Calculated properties

Compound  Space group  Case  Functional  Remark  CBM effective mass [m_e]
orthorhombic K2RbTlCd2Si2S8  #16  -  WC  -  0.49
monoclinic PbGe2Br6  #12  nanosheet, 3-layer slab  DFT (LDA)  -  0.28
cubic BaPbFeNbO6  #216  -  DFT (r2SCAN)  doubtful  0.76
orthorhombic BaBF5  #31  -  DFT-PBEsol  -  0.57
SrAsH  P21/m  -  HISS  -  0.41
alpha-ZrI2  -  -  r2SCAN+D3(BJ)  doubtful: the gap is so narrow that the bands may be inverted  0.91
trigonal Ba4SrTa4O15  #164  -  DFT-PBEsol  -  0.86
In2AlGa3Te5Se  Cm  -  r2SCAN+D3(BJ)  -  0.22